Calculations on NdCuMgSe3 (P21/m, monoclinic) with HSE06 hybrid DFT (remark: 4f levels left out) yield a calculated direct band gap of 1.48 eV.
Calculations on LaBrClF (R3m) with HSE06 hybrid DFT yield a calculated direct band gap of 5.56 eV, a calculated fundamental gap including spin–orbit effects of 5.22 eV and a calculated minimum direct band gap with spin-orbit coupling of 5.38 eV.
Calculations on C14H14BrN (P-1) with HSE06 hybrid DFT yield a calculated direct band gap of 4.40 eV and a calculated fundamental gap including spin–orbit effects of 4.39 eV.
With r2SCAN meta-GGA, we obtain for CsRhMo2O8 (P-3m1, trigonal) a calculated direct band gap of 2.22 eV.
With HSE06 hybrid DFT, we obtain for Sr2NpO4 (Pbam) a calculated direct band gap of 3.21 eV.
With HSE06 hybrid DFT, we obtain for Cs2NpO2Cl4 (C2/m, monoclinic) a calculated direct band gap of 3.48 eV.
With HSE06 hybrid DFT, we obtain for Na2CoFeF8 (Cmmm, orthorhombic) a calculated direct band gap of 3.65 eV.
Calculations on Fr2AuCl5 (I4mm, tetragonal) with HSE06 hybrid DFT yield a calculated direct band gap of 2.07 eV, a calculated fundamental gap including spin–orbit effects of 1.78 eV and a calculated minimum direct band gap with spin-orbit coupling of 2.10 eV.
With HSE06 hybrid DFT, we obtain for VMoSe4 (P-6m2, hexagonal) a calculated direct band gap of 0.53 eV.
With HSE06 hybrid DFT, we obtain for pyrochlore Sc2Ge2O7 a calculated direct band gap of 5.71 eV and a calculated fundamental gap including spin–orbit effects of 5.60 eV.
Calculations on Sb3O4F (P21/c, monoclinic) with HSE06 hybrid DFT yield a calculated direct band gap of 3.99 eV, a calculated fundamental gap including spin–orbit effects of 3.96 eV and a calculated minimum direct band gap with spin-orbit coupling of 3.96 eV.
Calculations on osarsite (OsAsS) with HSE06 hybrid DFT yield a calculated direct band gap of 2.16 eV, a calculated fundamental gap including spin–orbit effects of 1.74 eV and a calculated minimum direct band gap with spin-orbit coupling of 2.01 eV. In experiments on it, the optical gap is 1.3 eV (298 K, approximate, diffuse reflectance).
With HSE06 hybrid DFT, we obtain for AgIn4AlSe8 (P-42m, tetragonal) a calculated direct band gap of 1.46 eV and a calculated fundamental gap including spin–orbit effects of 1.35 eV.
With HSE06 hybrid DFT, we obtain for HgCd4F10 (R-3m, rhombohedral) a calculated direct band gap of 4.08 eV, a calculated fundamental gap including spin–orbit effects of 3.74 eV and a calculated minimum direct band gap with spin-orbit coupling of 3.74 eV.
Calculations on TlFeO3 (Pnma, orthorhombic) with HSE06 hybrid DFT yield a calculated direct band gap of 1.89 eV and a calculated fundamental gap including spin–orbit effects of 1.51 eV.
Calculations on In6PoO12 (R-3, rhombohedral) with r2SCAN meta-GGA yield a calculated direct band gap of 1.11 eV and a calculated fundamental gap including spin–orbit effects of 1.14 eV.